Calculated properties

According to r²SCAN with spin–orbit coupling, BaSi₂P₂ (P4₂mc) (remark: The undoped crystal's own electrons and holes change the coefficient by 10 μV/K or more up to 10¹⁸ per cm³ at 900 K, and the second set's often at heavier doping and lower temperature too. Those values hang on the gap, and on giving electrons and holes the same relaxation time. r2SCAN usually makes a gap too narrow. HSE06 gives these bands a gap of 1.33 eV) has an intrinsic σ/τ at 600 K of 0.00052 ×10¹⁸ per Ω m s and an intrinsic σ/τ at 900 K of 0.021 ×10¹⁸ per Ω m s. At the r²SCAN level, ScAlIrO6 (P-31c) (at 600 K) shows a lattice thermal conductivity along the a axis of 5.6 W/m·K, a κph ∥ b of 5.6 W/m·K and a κL,c of 4.0 W/m·K.